Calculated properties

Q: What does r2SCAN+rVV10 give for trigonal ReMoSSe3 in P3m1 (remark: doubtful: it includes the strain energy of another functional's geometry)?
A: The formation enthalpy is -0.49 eV atom⁻¹.

Q: What does MACE-MPA-0 (machine-learned potential) give for tetragonal NbMo in I41/amd?
A: The Voigt–Reuss–Hill shear modulus is 74.73 GPa, the polycrystalline Young's modulus (Hill) is 203.8 GPa, the frequency of the highest optical mode at Γ in the computed cell is 253.7 cm^-1, the relative energy vs. Cmmm ordering is 10.09 meV atom⁻¹, the ν (Hill average) is 0.363 and the longitudinal sound velocity vl (polycrystalline) is 6.103 km s⁻¹.

Task: estimate the r2SCAN+D3(BJ) result for hexagonal WReS2Se2 in P-6m2.
Answer: a-axis lattice constant 3.188 Å, lattice parameter c 12.83 Å, ρ_calc 8.702 g/cc, mean nearest-neighbor separation 2.466 Å, minimum distance from W to its nearest neighbors 2.411 Å and longest W–neighbour distance in the first coordination sphere 2.411 Å

Task: estimate the GFN1-xTB (tight binding) result for GeSi3 in P3m1 (-1.2% biaxial strain in the (0001) plane).
Answer: lowest optical phonon frequency at Γ (imaginary shown as negative) 75.21 cm^-1

Task: estimate the PBE result for SrPbTi2O6 in I-42m (remark: doubtful).
Answer: hole effective mass (harmonic mean over directions) 1.053 m₀

Q: What does GW (G0W0 from PBE) give for trigonal Ge3Si5 in P3m1 (-1% biaxial strain in the (0001) plane)?
A: The calculated energy gap is 0.81 eV.

Task: estimate the PBE+U result for monoclinic Cs2Ni2O3 in P21/c.
Answer: a-axis lattice constant 5.999 Å, lattice constant b 9.249 Å, lattice parameter c 7.963 Å and ∠(a, c) of the conventional cell 121.8 °

Task: estimate the PBEsol result for rhombohedral Mn2Ir4HgGe in R-3m (-3% biaxial strain in the (0001) plane).
Answer: calculated energy gap 0.00 eV

Task: estimate the r2SCAN+rVV10 result for hexagonal TaMoSe4 in P-6m2.
Answer: N(E) within ~0.2 eV of EF 0.403 states/eV per atom

Q: What does MACE-MPA-0 (machine-learned potential) give for a nanosheet of palladium ditelluride (PdTe2) (+2% biaxial strain in its plane) (remark: without LO-TO splitting)?
A: The top zone-centre optical mode is 200 cm^-1.

Q: What does PBEsol give for monoclinic Ge2Sc2Te5 in Cm?
A: The calculated energy gap is 0.68 eV.

Task: estimate the r2SCAN result for IrMoO5 in Amm2 (-2.4% biaxial strain in the (001) plane).
Answer: a-axis lattice constant 3.672 Å, lattice constant b 3.828 Å, lattice parameter c 12.52 Å, ρ_calc 6.948 g/cc, mean nearest-neighbor separation 1.856 Å and minimum distance from Ir to its nearest neighbors 1.836 Å